Calculated properties

| formula | case | functional | remark | average As nearest-neighbor distance [Å] | d$_{min}$(As–NN) [Å] | largest distance from As to a nearest neighbor [Å] | As off-center displacement [Å] | average first-shell distance around the replaced atom in the undoped lattice [Å] |
|---|---|---|---|---|---|---|---|---|
| As-doped SnO$_{2}$ (P42/mnm, 2.08% of Sn sites substituted, 5.7×10²⁰ cm⁻³) | periodic array of neutral dopants, at the undoped r2SCAN lattice, site symmetry mmm | DFT (r2SCAN) | not checked against measurements | 1.896 | 1.891 | 1.905 | 0.00 | 2.064 |